Simulation summary

Compound; Space group; Theory; Absolute difference between majority- and minority-spin VBM energies [eV]; Spin splitting between the conduction band edges [eV]
VP2O7; P21; r2SCAN+U; 1.09; 0.84
K₂ZnPu₃O₁₂; P-1; r2SCAN+U; 0.33; 0.17
BaCu2F8; P-1; r²SCAN; 0.08; 6.19
Cs₅Cr₂S₆; P1; r2SCAN+rVV10; 0.03; 0.28
CsCeP₂S₆; P2₁/c; r2SCAN+rVV10; 0.01; 0.04
EuB2S4; P21/c; r²SCAN; 1.98; 0.14
MgTi11O20; Pm; r2SCAN+U; 0.18; 0.02
CuH₈C₁₀O₄F₆; P-1; r2SCAN+rVV10; 0.33; 0.87